Calculated properties

According to HSE06, Hf substituting for Ca in Ca2YAu2AgIn3 in Cm (1 in 6) has a substitution energy E_sub of 0.71 eV.

At the r2SCAN level, a neutral vacant Cu site (site 3 of 3) in intermetallic Mg2Cu5Ga4 in Fmmm, no. 69 (33-atom supercell, elemental reference states) shows an E_f of 0.70 eV.

At the HISS level, magnesium titanium oxide (MgTi4O8) in F-43m, no. 216 shows a density of states within about 0.4 eV of the Fermi energy of 0.282 states/eV per atom.

According to r2SCAN, a neutral Ni-on-Al antisite defect (next to 6 Al, 1 Ni, 3 Pt and 4 Ru) in intermetallic Ru2PtNiAl4 in R-3m, no. 166 (32-atom supercell, elemental reference states) has an E_f of 1.64 eV.

According to r2SCAN+rVV10, Ag substituting for Ni in SrNi2Ge in P63/mmc (1 in 16) has a density of states within about 0.4 eV of the Fermi energy of 0.558 states/eV per atom.

At the GAM level, the (110) facet of intermetallic Nb5Cu in P4/mmm, no. 123 (7.0-Å-thick slab) shows a work function Φ of 4.38 eV.

At the r2SCAN level, titanium tin oxide (Ti2SnO6) in P-31m, no. 162 shows a heat of formation of -2.80 eV per atom.

At the PBEsol level, intermetallic CoNiCu2 in R-3m, no. 166 shows a polycrystalline P-wave velocity of 5.763 km/s, a vt (polycrystal) of 2.987 km/s and an elastic-constant Debye temperature TD of 450.1 K.

At the rSCAN level, Pt at the Ag position in intermetallic Ti2Pd3Ag in P4mm, no. 99 (sublattice concentration 1/4) shows a density of states within about 0.4 eV of the Fermi energy of 0.507 states/eV per atom.

According to PBEsol, Mn at the Al position (12-fold site) in intermetallic Fe5Al8 in I-43m, no. 217 (sublattice concentration 1/16) has a density of states within about 0.4 eV of the Fermi energy of 0.618 states/eV per atom, a spin polarization near EF of -34.24 % and a maximum site-projected spin moment of 2.021 Bohr magnetons.

At the PBEsol level, Ge substituting for S in orthorhombic AgCNS in Pnnm (1 in 8) shows a substitution energy E_sub of 1.93 eV.

At the r2SCAN+SOC level, Mo at the Zr position (8-fold site) in zirconium germanide (Zr5Ge4) in P6_3/mcm, no. 193 (sublattice concentration 1/20) shows a density of states within about 0.4 eV of the Fermi energy of 0.400 states/eV per atom.

According to optB88-vdW, Se at the Sb position (site 2 of 3) in ordered InAs0.4Sb0.6 in Cm, no. 8 (sublattice concentration 1/9) (remark: doubtful: it includes the strain energy of another functional's geometry) has a substitution energy E_sub of -0.72 eV.

According to TM, Ba2C2Cl in C2/c, no. 15 has a cell volume per atom of 25.8 A^3/atom.

At the PBEsol level, Pd12Se15Cl in Pm, no. 6 shows a density of states within about 0.4 eV of the Fermi energy of 0.528 states/eV per atom.

According to LDA, ZrNi2Si2 in I4/mmm has a density of states within about 0.4 eV of the Fermi energy of 0.605 states/eV per atom.

According to HISS, the (100) facet of barium sulfide (BaS3) in Aea2, no. 41 (13.7-Å-thick slab) has an ionization potential (IP) of 5.26 eV.

At the HSE06 level, a neutral O vacancy (next to 6 Sc) in Sc3ZrO in Cm (30-atom cell) shows a density of states within about 0.4 eV of the Fermi energy of 0.795 states/eV per atom.

According to PBEsol+DMFT, nickel zinc arsenide (NiZnAs) in P4/nmm, no. 129 has a computed E_gap of 0.00 eV.

According to r2SCAN+D3(BJ), F at the O position (next to 2 Ge) in YAlGeO5 in Pbam, no. 55 (sublattice concentration 1/20) has a computed widest gap in the density of states around EF of 3.399 eV and a computed energy separation between the highest filled and lowest empty states of 0.057 eV.

According to HSE06, intermetallic Ru2RhCo3Al6 in P1, no. 1 (remark: doubtful: a missing or small moment may come from starting with too little spin, or none) has a density of states within about 0.4 eV of the Fermi energy of 0.181 states/eV per atom.

According to HSE06, Hg2ZnTe3 in I-4m2 has a length of lattice vector a of 4.536 Å, a lattice parameter c of 19.32 Å, a crystal density of 7.096 g/cm^3, an average nearest-neighbour interatomic distance of 2.759 Å and a smallest interatomic separation of 2.691 Å.

At the SevenNet-l3i5 (machine-learned potential) level, the (10-10) surface of YbAuSb in P63mc (16.1 Å film) shows a surface energy of 0.65 J/m².

At the r2SCAN-L level, ordered Hf0.5Zr0.375Ti0.125 in Pmn2_1, no. 31 shows a density of states within about 0.4 eV of the Fermi energy of 1.046 states/eV per atom.